First-principles data

When the superlattice intrinsic stacking fault (SISF) on (111) in AlTi (P4/mmm, #123) (with a shift of 1/6[11-2], under 3% tensile strain along the plane's normal, counting the work against that constant stress) is calculated with LDA on r2SCAN geometries (remark: the same calculation in r2SCAN missed its lab check), the planar fault energy is 179 mJ/m².

When a C atom (bonded to 2 H and C) of gaseous propene (isolated molecule) is calculated with r2SCAN ΔSCF on r2SCAN+rVV10 geometries, the carbon 1s ionisation energy referred to the vacuum level and calibrated against one measured line is 290.20 eV, the C 1s BE shift from C with 4 bonded H neighbors in CH₄ vapor is -0.64 eV, the C 1s XPS shift due to initial-state effects, relative to C with 4 bonded H neighbors in CH₄ vapor is 0.26 eV and the final-state component ΔE_final of the C 1s shift from C bonded to 4 H in CH₄ gas is -0.90 eV.

We ran CCSD(T)//ωB97X-D3(BJ) on the gas-phase dissociative ionization e⁻ + CrO2HEt → CrO2Et + H⁺ + 2 e⁻ (remark: not checked against measurements; some of this molecule's thresholds have a large triples correction) and found that its Eth (thermochemical, 0 K) is 16.04 eV.

We ran transition-state theory on ωB97M-V//r2SCAN+rVV10 on the reaction O-[C3H9Si]* + MoOF4 → O-MoOF3* + [C3H9Si]F at a full inhibitor layer of (dimethylamino)trimethylsilane (bound by SiMe3(NMe2) + H* → SiC3H9* + C2H7N; 2.8 per nm²) on amorphous SiO₂ film surface with an areal OH density of 4.1/nm² (1.45 nm² cell, gas at 10 Pa) (remark: not checked against measurements; one patch of a glass that a learned potential made; the separated products may be too high; the slab has a lower form; with estimated vibrations) and found that its Arrhenius activation energy for desorption of the gaseous product at 400 °C is 0.88 eV and its log10 of the rate coefficient for desorption of the gaseous product in s⁻¹ at 400 °C is 12.4.

We ran B3LYP-D4/C-PCM on Si-O bond breaking by OH⁻(aq) in SiO₂ modeled as a Si(OH)₂F-OSi(OH)₃ cluster (4 further explicit waters, etchant at 1 mol/L, associative path) (remark: this method missed its lab check) and found that its G(top) − G(bottom) at 25 °C for the two points that set the ωB97M-V barrier is 37.8 kJ mol⁻¹.

When the appearance of F⁺ from gaseous GeH₃F under electron impact (co-products: GeH₃ + 2 e⁻) is calculated with r2SCAN-D4//ωB97X-D3(BJ) (remark: not checked against measurements), the Eth (thermochemical, 0 K) is 22.78 eV.

We ran RPBE on W (Im3̄m, #229) (in shear on (112) along [11-1], other stresses relaxed) and found that its Cauchy shear stress at 1.4% shear strain is 2.16 GPa, its Cauchy shear stress at 3.5% shear strain is 5.28 GPa, its Cauchy shear stress at 7% shear strain is 10.1 GPa, its Cauchy shear stress at 10.5% shear strain is 14.0 GPa, its Cauchy shear stress at 14% shear strain is 16.7 GPa and its Cauchy shear stress at 17.5% shear strain is 18.6 GPa.

When CuGe₆La₂ (Amm2, #38) (r2SCAN structure, axes b < a < c) is calculated with r2SCAN, the Sharvin conductance per unit area through the (001) plane is 0.180 ×10¹⁵ S/m², the Sharvin conductance per unit area through the (100) plane is 0.327 ×10¹⁵ S/m², the Sharvin conductance per unit area through the (010) plane is 0.358 ×10¹⁵ S/m², the Sharvin conductance per unit area through the (110) plane is 0.323 ×10¹⁵ S/m², the Sharvin conductance per unit area through the (101) plane is 0.324 ×10¹⁵ S/m² and the Sharvin conductance per unit area through the (011) plane is 0.355 ×10¹⁵ S/m².

We ran r2SCAN+rVV10 on tetragonal ZrO₂ (P42/nmc) whose cation sites are 12.5% Y and 6.25% Ce and whose O sites are 3.12% vacant for charge compensation (stress-free, one quasi-random Zr26Y4Ce2O62 cell) (remark: the tetragonal cell is distorted, and is tetragonal only on average) and found that its Born effective charge Z* of Y (average) is 3.99 e, its Born effective charge Z* of Zr (average) is 5.41 e, its Born effective charge Z* of Ce (average) is 5.28 e and its Born effective charge Z* of O (average) is -2.70 e.

When one CO2 molecule in hydrogenated amorphous SiC with 42 atomic percent hydrogen (simulated as Si₄₀C₄₄H₆₀) is calculated with r2SCAN+rVV10 (remark: not checked against measurements; the glass is a bond-switching model; for the intact gas, which may also react with the glass), the incorporation energy at the lowest-energy site (relative to the isolated gas species, negative if bound, median of 5 supercells) is -0.23 eV and the E_sol + ΔZPE (lowest-energy site, free-gas reference, negative if bound, median of 5 cells) is -0.20 eV.

We ran PBE0-D3(BJ) on the gas-phase reaction GeMe3(OSiMe3) → GeMe3 + OSiMe3 and found that its Ge-O internuclear distance to the outgoing ligand in the undissociated reactant is 1.781 Å, its total WMBO to the leaving ligand is 0.75, its relaxed bond force constant k_relaxed for the bond that dissociates is 356 N/m, its q_Bader(LG), reactant (LG = leaving group) is -0.69 e and its non-ZPE-corrected dissociation energy to fragments in their unrelaxed geometries is 464 kJ mol⁻¹.

When Mo-for-Ta substitution in amorphous Ta₇₅Si₂₅ (mean over sites) is calculated with r2SCAN (remark: not checked against measurements; a learned potential made the glass; sites were chosen for an easy hop of the host's atom), the binding energy to a neighboring Ta vacancy (positive = attractive) is -0.07 eV, the hopping barrier to a neighbouring vacant Ta site is 0.83 eV and the activation energy of the vacancy hop relative to that of Ta itself (difference in barriers minus vacancy binding) is 0.42 eV.

We ran HSE06 on r2SCAN+rVV10 geometries on a rutile (001) TiO₂/SnO₂ SL (5 and 1 cation planes in turn, stress-free, space group Cmcm) (remark: not checked against measurements; the rutile cell can't hold a distortion that may lower it) and found that its theoretical band-gap energy is 3.52 eV.

We ran DD-PBE0 on HSE06 geometries on Fe on Al's site in alpha-Al2O3 (R-3c) (charge -2, spin 3/2, about C3 symmetry, nucleus: Al with 6 O at 1.77 to 2.03 Å, 3.1 Å from the atom with the most spin, mean of 3 alike) and found that its ²⁷Al nuclear quadrupole coupling constant (NQCC) is -6.44 MHz and its net spin within the atom's Voronoi cell is 0.000 electrons.

When the gas-phase reaction SiH3(CH2Ph) → SiH2 + toluene is calculated with PBE0-D3(BJ), the ΔrH(298 K) is 239.3 kJ mol⁻¹ and the reaction entropy ΔSr (298 K, 1 bar) is 166 J/(mol K).

We ran B2GP-PLYP-D3(BJ)//ωB97X-D3(BJ) on the gas-phase dissociative ionization e⁻ + ZrMeCl → ZrCl + CH3⁺ + 2 e⁻ (remark: not checked against measurements; a ground state's spin is unsure) and found that its Eth (thermochemical, 0 K) is 12.91 eV.

We ran RPBE//rev-vdW-DF2 on the reaction CH3NH* → CH3N* + H* on Si-terminated PtSi(011) (axes b < a < c) and found that its activation barrier relative to the adsorbed reactant is 1.86 eV.

When C₂H₂(ads) on TiSi₂(021) (C49 structure, Si termination, a < c < b) is calculated with r2SCAN+rVV10//rev-vdW-DF2 (remark: the same calculation in rev-vdW-DF2 missed its lab check on binding energies), the ΔG of adsorption at 200 °C and a pressure of 10 Pa, harmonic adsorbate model is -1.33 eV, the ΔG of adsorption at 300 °C and a pressure of 10 Pa, harmonic adsorbate model is -1.06 eV and the ΔG of adsorption at 400 °C and a pressure of 10 Pa, harmonic adsorbate model is -0.80 eV.

When gaseous SeCl2 (name: selenium dichloride) is calculated with ωB97X-D3(BJ), the Hirshfeld charge of the selenium atom is 0.16 e and the Hirshfeld charge on each Cl atom is -0.08 e.

We ran ωB97M-V//ωB97X-D3(BJ) on gaseous SiF2(NEt2)⁺ (cation of: (diethylamido)difluorosilicon) and found that its spin multiplicity of the ground state is 1.

We ran r2SCAN+rVV10 on single rhodium adatom on suspended monolayer TiS₂ (1T polytype) without defects (where it lands) (remark: this method missed its lab check) and found that its distance of the atom from the monolayer mid-plane is 1.98 Å.

When amorphous In-Zn oxide (In:Zn = 2:1) is calculated with r2SCAN (remark: a learned potential made the glass), the mean In-O bond distance is 2.179 Å, the mean Zn-O bond distance is 2.013 Å, the average coordination number around In atoms is 5.47, the average coordination number around Zn atoms is 4.23 and the average coordination number around O atoms is 3.79.

When an In atom (bonded to 6 O; 2.84 Å from the defect) at interstitial H (charge -1; as H on metal; nearest metals In at 1.8 Å, Ga at 2.1 Å, Ga at 2.6 Å, Ga at 2.8 Å and Ga at 2.8 Å) in a-InGaZnO₄ (cooling rate 3 K/ps) is calculated with HSE06 on r2SCAN geometries (remark: such values missed their lab check, which had only other elements; a learned potential made the glass; usually not the lowest form at this charge; includes a lasting rearrangement of the glass), the C_Q (e²qQ/h) of ¹¹⁵In is 220 MHz.

When gaseous Ru(CO)4(NMe3) (name: tetracarbonyl(trimethylamine)ruthenium) is calculated with ωB97M-V without VV10//ωB97X-D3(BJ), the total dipole moment is 5.10 D.